DD-PBE0 on HSE06 geometries predicts that Nb on Si's site in α-quartz SiO2 in P3221 (charge -1, spin 1, about C2 symmetry, nucleus: O with 2 Si at 1.61 to 1.62 Å, 3.53 Å from the atom with the most spin, mean of 2 alike) has a ¹⁷O Fermi contact term of -0.36 MHz, a ¹⁷O dipolar hyperfine coupling T (A∥ = a_iso + 2T) of -0.23 MHz, a ¹⁷O quadrupolar coupling constant CQ of -5.65 MHz and a ∫(ρ↑ − ρ↓) dV over the atom's Voronoi cell of 0.002 electrons.
HSE06 predicts that interstitial O (O_i) in alpha-aluminum oxide in R-3c (charge +1, spin 1/2, about C1 symmetry, nucleus: O with 4 Al at 1.85 to 2.06 Å, 2.2 Å from the atom with the most spin) has a ¹⁷O Fermi contact term of -29.0 MHz, a ¹⁷O dipolar hyperfine coupling T (A∥ = a_iso + 2T) of -24.1 MHz, a ¹⁷O quadrupolar coupling constant CQ of 1.29 MHz, a nuclear quadrupole coupling asymmetry η of 0.65, a ∫(ρ↑ − ρ↓) dV over the atom's Voronoi cell of 0.137 electrons and a local s-channel spin population (PAW-sphere projection) of 0.005 electrons.
r2SCAN on HSE06 geometries gives a Nb substitutional on Hf (NbHf) in monoclinic hafnia (charge -1, spin 1, about C1 symmetry, nucleus: O with 3 Hf at 2.12 to 2.23 Å and 1 Nb at 2.22 Å, 2.22 Å from the atom with the most spin) (remark: in a test radical the isotropic part was over 25% off the all-electron value) a ¹⁷O Fermi contact term of -2.24 MHz and a ¹⁷O dipolar hyperfine coupling T (A∥ = a_iso + 2T) of -2.17 MHz.